First-principles data

DFT (r2SCAN) predicts that the (011) surface of Nb36OsSi23 in Pmm2 has a surface energy σ of 2.19 J/m2.
DFT (r2SCAN) predicts that Mn₃Ca₂O₈ in C2/m has a calculated band gap of 2.11 eV.
DFT (r2SCAN) predicts that NiMn₃Zr₂(101̄1) surface in R3̄m has a F adsorption energy (r2SCAN) of -2.092 eV.
r2SCAN+rVV10 gives a neutral Te vacancy in La3InTe2 in Immm (Te-rich) a formation energy E_f of 4.79 eV.
r2SCAN+rVV10 predicts that FeSb₃C₈N₈H₂₀F₂₄ in P1 (element: Fe) has a ⁵⁷Fe IS range over all sites of 0.00 mm/s and an iron-57 quadrupolar splitting (QS) of 0.04 mm/s.
hybrid DFT (HSE06) predicts that ZnCu₂SiTeS₃ in Cm has a calculated minimum vertical gap between the valence and conduction bands of 1.93 eV, a calculated band gap with SOC of 1.85 eV, a theoretical density of 4.56 g/cm3 and a decomposition energy (negative if stable) of 46 meV/atom.
DFT (r2SCAN) predicts that Sr₅O₄ in I4/m has a cell volume per atom of 20.2 A^3/atom.
PBEsol+U+V predicts that SrCaCoP₂O₈ in P1̄ (element: Co) has an average Hubbard interaction ⟨U⟩ by the linear-response (LR) method of 7.67 eV, a mean extended Hubbard parameter V for metal–ligand pairs (linear response) of 0.93 eV and a fraction of d character at the top of the valence band in PBEsol+U+V of 3 %.